{"formula": "Σ9 (114)[1-10] symmetric tilt grain boundary in CsCl-type RhAl", "xc": "r2SCAN", "maximum interstitial hole radius (hole center to nearest nucleus) [Å]": 2.02}
{"formula": "Ni(CH3CH(CH3)NCHCHNC(CH3)CH3) adsorbed on Ni(111)", "xc": "rev-vdW-DF2", "shortest adsorbate-surface Ni-Ni bond length [Å]": 2.26, "minimum adsorbate–surface C–Ni distance [Å]": 2.04, "minimum adsorbate–surface N–Ni distance [Å]": 1.92, "maximum C–C bond distance in the adsorbate [Å]": 1.53, "longest intra-adsorbate Ni-N bond length [Å]": 1.98, "longest intra-adsorbate C-N bond length [Å]": 1.49}
{"formula": "first transition state in the aqueous cleavage of the Si-Si bond of Si(SiH3)(OH)2-SiH3 (a cluster model of silicon) by HF2⁻ with NH4⁺", "case": "3 further explicit waters, etchant at 1 mol/L, its parts already together, associative path; at this point: Si-F forms", "xc": "ωB97M-V/SMD//B3LYP-D4", "Wiberg bond order (WBO) of the silicon–silicon bond to the leaving group": 0.93, "IAO partial charge of the central Si [e]": 1.07, "intrinsic atomic orbital (IAO) charge of the departing silicon [e]": 0.33, "Si-F Wiberg bond order (forming bond)": 0.08}
{"formula": "Σ3 (441)//(225) asymmetric [11̄0] tilt grain boundary in cubic diamond Si", "xc": "HSE06", "remark": "not checked against measurements", "interfacial work of separation [J/m^2]": 2.98}
{"formula": "Ir(CO)₂ dissociation into Ir(CO) and CO on the Si-terminated (011) surface of IrSi (lattice axes b < a < c)", "xc": "rev-vdW-DF2", "remark": "the barrier may be too low, as DFT didn't follow the whole path", "breaking Ir-C bond distance at the TS [Å]": 3.02, "absolute value of the transition-state imaginary frequency, frozen slab [1/cm]": 25, "net Bader charge of the adsorbate at the transition state [e]": -0.78, "ZPE correction to the forward barrier [eV]": -0.02}
{"formula": "W native oxide, modeled as a-WO₃ with 4.1 OH/nm²", "case": "reaction O-H* + Ru(dmpd)2 → O-Ru(dmpd)* + Hdmpd (Ru(dmpd)2 = bis(2,4-dimethylpentadienyl)ruthenium), cell footprint 1.46 nm², gas pressure set to 10 Pa", "xc": "transition-state theory on optB88-vdW//r2SCAN+rVV10", "remark": "r2SCAN+rVV10 missed its lab check on sticking probabilities; a lower path may exist; one patch of a glass that a learned potential made; the saddle may be that of another motion", "kB T² d ln k/dT for the reaction from the adsorbed state at 250 °C [eV]": 0.24, "common logarithm of the forward reaction rate coefficient (per second, from the adsorbed state) at 250 °C": 10.8, "log10 of the backward rate constant (s⁻¹) at 250 °C": 9.4, "log10 of the reaction probability at 250 °C": 0.0}
{"formula": "CaSi", "sg": "Cmcm", "case": "interstitial C", "xc": "r2SCAN + defect scattering theory", "remark": "not checked against measurements", "Tr(Δρ0)/(3c) (c → 0) [μΩ cm per at.%]": 59.3, "residual resistivity increase per at.% of defects along [100], dilute limit [μΩ cm per at.%]": 48.8, "specific residual resistivity along the b axis (dilute limit) [μΩ cm per at.%]": 95.5, "c-axis residual resistivity per atomic percent in the dilute limit [μΩ cm per at.%]": 33.7}
{"formula": "electron-impact fragmentation of GeOCl₂ gas into the cation GeCl₂⁺ and the atomic anion O⁻", "xc": "ωB97M-V//ωB97X-D3(BJ)", "remark": "not checked against measurements; unsure, as CCSD(T) disagrees", "0 K thermochemical limit for the reaction [eV]": 11.81}
{"formula": "Ru(C₂H₅)/Ru(0001) adsorption system", "xc": "optB88-vdW//rev-vdW-DF2", "remark": "the same calculation in rev-vdW-DF2 missed its lab check", "formation energy (reference species: Ru(s), CH₄(g), H₂(g)) [eV]": 1.95}
{"formula": "the gas-phase ion-pair formation e⁻ + CH2FCHF → CH2FCH⁺ (rearranged) + F⁻ + e⁻", "case": "parent molecule: 1,2-difluoroethyl radical", "xc": "ωB97M-V//ωB97X-D3(BJ)", "remark": "not checked against measurements", "0 K thermochemical limit for the reaction [eV]": 8.73}
{"formula": "Cu (single atom) / free-standing pristine 1L 1T-HfS₂", "case": "at its adsorption site", "xc": "r2SCAN+rVV10", "net atomic charge of Cu from Bader analysis [e]": 0.48, "minimum Cu–S separation [Å]": 2.20, "minimum Cu–Hf separation [Å]": 2.91}
{"formula": "gas-phase dissociation Hf(CH2SiMe3)Cl3⁺ (rearranged) → Hf(CH2SiMe3)Cl2 + Cl⁺", "xc": "ωB97M-V//ωB97X-D3(BJ)", "remark": "not checked against measurements", "fragmentation energy at 0 K [eV]": 9.40}
{"formula": "individual Pt atom on a free-standing 1H-MoSe₂ membrane with a hole of one Mo atom and the six Se atoms bonded to it", "xc": "RPBE on r2SCAN+rVV10 geometries", "remark": "the same calculation in r2SCAN+rVV10 missed its lab check; the empty opening is metastable", "E_bind at the most favourable binding site, free-atom reference, positive when bound [eV]": 6.30, "ΔE at the most stable site, relative to an adatom on the defect-free sheet [eV]": -4.26}
{"formula": "tantalum phosphide", "sg": "I4₁md, no. 109", "xc": "RPBE on rescaled r2SCAN geometries", "remark": "not checked against measurements", "ballistic conductance per cross-sectional area of the bulk crystal for [010] transport at room temperature [×10¹⁵ S/m²]": 0.0504}
{"formula": "Si(NH₂)(OH)₂-NH₂ + H₃PO₄ reaction in water (Si–N bond breaking, silicon nitride cluster model)", "case": "associative attack at 1 molar etchant, with 3 more water molecules included explicitly", "xc": "PBE0-D3(BJ)/SMD//B3LYP-D4", "remark": "this method missed its lab check", "reactant-complex free energy at 25 °C, referenced to the free reactants [kJ/mol]": -27.5, "Gibbs free energy change at 25 °C from the separated reactants to transition state 1 (Si-O bond-forming step) [kJ/mol]": -3.4, "ΔG for forming the first intermediate, an adduct, from the separate reactants at 25 °C [kJ/mol]": -37.6, "free energy of the second transition state (2 hydrogen transfers) with respect to the isolated reactants at 25 °C [kJ/mol]": -23.7, "relative free energy at 25 °C of the adduct formed as the second intermediate, with the sum of the isolated reactants set to zero [kJ/mol]": -71.4, "G(TS3, Si-N breaking) − ΣG(isolated reactants) at 25 °C [kJ/mol]": -34.9}
{"formula": "isolated system of one neutral platinum atom and one neutral lead atom", "case": "sign convention: + for a positive Pb end, state: lowest found", "xc": "scalar-relativistic r2SCAN", "dipole moment μ at an interatomic distance of 0.45 Å [D]": -0.37, "dipole moment μ at an interatomic distance of 0.5 Å [D]": 1.06, "dipole moment μ at an interatomic distance of 0.6 Å [D]": 2.05, "dipole moment μ at an interatomic distance of 0.7 Å [D]": 2.08, "dipole moment μ at an interatomic distance of 0.8 Å [D]": 2.07, "dipole moment μ at an interatomic distance of 0.9 Å [D]": 1.90}
{"formula": "OH/NH-terminated β-Si₃N₄(0001) (6.0 OH/nm², 6.0 NH/nm²)", "case": "etch step (*N)2(*NH)SiF + HF(g) + H2O(g) → (*N)2SiF2···*NH2 + H2O(g) (HF adding across the Si-N back bond (to *NH), with H2O as the proton's relay), A_cell = 1.50 nm²", "xc": "transition-state theory on rev-vdW-DF2//r2SCAN+rVV10", "remark": "r2SCAN+rVV10 missed its lab check on barriers; a higher saddle may lie on the way; a lower path may exist; the surface is metastable, as it has a lower form", "log10(k/s⁻¹) for barrier crossing from the adsorbed state at 25 °C": -16.6, "log10(k/s⁻¹) for barrier crossing from the adsorbed state at 250 °C": -4.9, "log10(k/s⁻¹) for barrier crossing from the adsorbed state at 600 °C": 1.2}
{"formula": "zb-Al₀.₇₅Sc₀.₂₅N:Ti with Ti on 12.5% of cation sites and compensating cation vacancies on 4.17%", "case": "unstressed, disorder represented by a single Al₂₈Sc₁₂Ti₆N₄₈ quasirandom cell", "xc": "r2SCAN+rVV10", "average Bader charge of Al [e]": 2.48, "average Bader charge of Sc [e]": 1.87, "average Bader charge of Ti [e]": 1.99, "average Bader charge of N [e]": -2.17}
{"formula": "Mn in the Σ = 5 (210) symmetric tilt boundary of fcc Ir, tilt axis [001]", "case": "number of solute atoms per unit GB area = 1.21 nm⁻²", "xc": "RPBE", "remark": "the same calculation in r2SCAN missed its lab check; the functionals disagree on the sign", "min. E_seg, E(most stable segregation site) − E(most stable site in bulk Ir) [eV]": 0.01}
{"formula": "slab of GaN(0001) passivated with OH on ¾ of its uppermost Ga atoms and H₂O on the remaining ¼, at an added HF coverage of 1.9 per nm²", "case": "1.05 nm² slab cell", "xc": "HSE06//r2SCAN+rVV10", "remark": "the polar slab has an unscreened field; the starting surface has a lower form", "energy of the highest occupied electronic state in the slab's upper half, with the vacuum level at zero [eV]": -7.64, "LUMO level of the upper half of the slab relative to vacuum [eV]": -3.41}
{"formula": "hafnium silicate", "sg": "I4₁/amd, no. 141", "case": "Sb incorporated on the Hf sublattice (Sb_Hf)", "xc": "r2SCAN", "number of unpaired electrons (q = +1)": 0.0, "number of unpaired electrons (q = 0)": 1, "number of unpaired electrons (q = -1)": 0.0}
{"formula": "beta-Ga2O3", "sg": "C2/m", "case": "Co on Ga's site, charge +1, spin 1/2, on the Ga site with 6 O at a mean 2.00 Å, about Cs symmetry, nucleus: O with 1 Co at 1.87 Å and 2 Ga at 1.87 to 1.99 Å, 1.87 Å from the atom with the most spin, mean of 2 alike", "xc": "DD-PBE0 on HSE06 geometries", "isotropic part of the ¹⁷O hyperfine tensor [MHz]": -2.48, "anisotropic part b of the ¹⁷O hyperfine interaction (A∥ = a_iso + 2b) [MHz]": 10.2, "spin density integrated over the atom's Voronoi cell [electrons]": -0.027}
{"formula": "crystalline InGaZnO₄ (R3m) at a substitutional Be doping level of 3.1×10²¹/cm³ (Zn-site fraction 25%)", "case": "crystalline, separate Ga and Zn layers, periodic dopants (q = 0), undoped r2SCAN cell, w/o SOC", "xc": "LAK on r2SCAN geometries", "remark": "not checked against measurements", "doping-induced valence band edge shift (aligned at the host cores) [eV]": -0.163, "unfolded spectral weight of the valence band maximum [%]": 69, "beryllium character of the valence band edge [%]": 0.2, "doping-induced conduction band edge shift (aligned at the host cores) [eV]": 0.047, "retained spectral weight at the conduction band minimum (CBM) [%]": 99, "proportion of the CBM wavefunction residing on Be [%]": 1.3}
{"formula": "anatase TiO2 with 3 Zr for Ti in 8 formula units", "case": "one quasi-random cell, stress-free, space group P2, the ideal anatase cell's axes a ≤ b", "xc": "PBEsol", "remark": "not checked against measurements", "cell length a [Å]": 3.851, "unit cell parameter b [Å]": 3.851, "lattice parameter c [Å]": 10.030, "cell volume per formula unit [Å^3]": 37.18, "maximum lattice angle deviation from 90° [degrees]": 0.3}